SiC(CH3)(NCH3)2* → Me-amd* + Si* on the Ru(10-11) surface, Me-amd: N,N'-dimethylacetamidinate; optB88-vdW//rev-vdW-DF2 (remark: not checked against measurements); ΔE of reaction with adsorbates at infinite separation: -1.48 eV
the reaction SiH4* → SiH3* + H* on Mo(110) precovered with 7.1 F per nm², 1.12 nm² cell; RPBE//rev-vdW-DF2 (remark: not checked against measurements; the layer rearranges into a higher form than its reference, and a lower one may exist; an adsorbed state may be short-lived; it may split as it lands); ΔE of reaction with adsorbates at infinite separation: -0.29 eV